DFT results

| formula | case | theory | Fe charge in Knizia's intrinsic atomic orbital scheme [e] | mean intrinsic atomic orbital charge per malonate ligand [e] | integrated spin density on Fe |
|---|---|---|---|---|---|
| [Fe(C₃H₂O₄)₃]³⁻(aq) | octahedral, sextet, ligand bound by 6 carboxyl O; ligand, in any protonation state: malonate | ωB97M-V/SMD//B3LYP-D4 with no outer waters | 1.90 | -1.63 | 4.33 |